With SG4, we obtain for HgSe4SiTl2 (I-42m) a cell volume per atom of 26 Å³/atom.